Calculated properties

When Zr2SeTe3 (No. 164) is calculated with rVV10, the volume is 30 Å³/atom.
When Al5P3AsSb (No. 160) is calculated with GGA-PBEsol, the volume is 23 Å³/atom.